TiMoN$_{2}$ (space group P6$_{3}$/mmc, No. 194), point defect $\mathrm{Mn_{Ti}}$, substitution level 1/8 by GGA-PBEsol (remark: doubtful) → cell parameter a 2.818 Å, cell length c 11.04 Å, ⟨d$_{NN}$⟩ (dopant site, 6-fold coordination) 2.085 Å, volume change per atom -1.439 %
In2AlP2As (space group P-3m1) by DFT-LDA → cell parameter a 3.761 Å, cell length c 9.405 Å
ordered Cd$_{0.75}$Zn$_{0.25}$Te (space group P$\bar{4}$3m, No. 215), point defect $\mathrm{Cl_{Te}}$, substitution level 1/16 by GGA-PBE → cell parameter a 6.494 Å, ⟨d$_{NN}$⟩ (dopant site, 4-fold coordination) 2.889 Å, volume change per atom 0.363 %
Ir$_{3}$Co$_{7}$ (space group P3m1, No. 156), point defect $\mathrm{Ni_{Co}}$ (site 6 of 7), x_Ni = 4.76% by GGA-PBEsol → cell parameter a 2.599 Å, cell length c 20.18 Å, ⟨d$_{NN}$⟩ (dopant site, 12-fold coordination) 2.554 Å, volume change per atom 0.102 %
ordered Sr$_{0.6}$Ca$_{0.4}$O (space group C2/m, No. 12), point defect $\mathrm{Sc_{Sr}}$ (site 2 of 2), substitution level 1/9 by DFT-LDA → cell parameter a 11.45 Å, lattice constant b 3.438 Å, cell length c 8.432 Å, ⟨d$_{NN}$⟩ (dopant site, 6-fold coordination) 2.206 Å, volume change per atom -3.486 %
antifluorite Ir$_{2}$P, point defect $\mathrm{Se_{P}}$, substitution level 1/8 by GGA-PBE → cell parameter a 5.619 Å, ⟨d$_{NN}$⟩ (dopant site, 8-fold coordination) 2.488 Å, volume change per atom 1.562 %
ordered MoS$_{1.5}$Se$_{0.5}$ (space group P2$_{1}$/m, No. 11), point defect $\mathrm{P_{S}}$ (site 3 of 3), x_P = 16.7% by r2SCAN+D3(BJ) → cell parameter a 5.573 Å, lattice constant b 3.228 Å, cell length c 12.25 Å, ⟨d$_{NN}$⟩ (dopant site, 3-fold coordination) 2.392 Å, volume change per atom -1.065 %
WSSe (space group Cm, No. 8) by PBE+D3(BJ) → cell parameter a 25.62 Å, lattice constant b 3.216 Å, cell length c 5.565 Å, mass per unit volume 8.749 g/cm3, avg. NN distance r$_{NN}$ 2.449 Å, conventional unit cell angle β 102.4 °